Simulation summary

LuY2O4Cl in #123
functional: SevenNet-0 (machine-learned potential)
energy of formation: -3.28 eV per atom

intermetallic Sc2V2NiAg in #123
functional: DFT (PBE)
remark: doubtful: it includes the strain energy of another functional's geometry
energy of formation: 0.00 eV per atom